Computed values

[r2SCAN] dihafnium nitride (space group R-3m, #166): energy width ΔE of the hyperbolic window = 0.00 eV, average interband contribution to Im(ε) in the 800–2500 nm range = 27
[r2SCAN] In3O4F (space group Cc): non-SOC r2SCAN band gap = 1.78 eV